First-principles data

[HSE] anatase titanium dioxide (space group No. 141), Ruᵢ (remark: a lower state may be missing; less sure for a partly filled d or f shell; an unsure finite-size correction; the host's gap is unsure; the guest may have taken a host atom's site; this method missed its lab check): transition level above valence band (+6/+5) = 0.67 eV, transition level below conduction band (+6/+5) = 3.01 eV
[rev-vdW-DF2] reaction Mo(HN(CH3)2)N* → MoN* + HN(CH3)2* on Mo/N-terminated β-Mo2N(001) (remark: this method puts whole depositions too far uphill; the program warned about an electronic state): reaction energy (each species adsorbed separately) = 0.29 eV
[HSE] 2H-aluminum nitride, Hᵢ-Nᵢ, charge +1, spin 1/2, about C1 symmetry: net spin on all the Al atoms = 0.05 electrons, net spin on all the H atoms = 0.01 electrons, net spin on all the N atoms = 0.94 electrons
[rev-vdW-DF2] CH3CHCH adsorbed on Si/Ti-terminated C54-TiSi2(131) (axes a < b < c) (remark: this method missed its lab check): formation energy (against CH4(g) and H2(g)) = 1.68 eV